N substituting for O, with F added, near the a-SiO<sub>2</sub>/a-InGaZnO<sub>4</sub> interface, z = 3.0 Å into amorphous InGaZnO<sub>4</sub>, with z = 0 at interface 1
functional: HSE06
remark: one site in one model; includes a wider rearrangement of the stack; an unsure charge correction; its depth differs with its charge; not checked against measurements
binding energy (positive if bound) relative to interstitial F 5.1 Å into the amorphous InGaZnO4 (Fermi level at the VBM of amorphous InGaZnO4): 0.96 eV
binding energy (positive if bound) relative to interstitial F 5.1 Å into the amorphous InGaZnO4 (Fermi level at mid-gap of amorphous InGaZnO4): 1.10 eV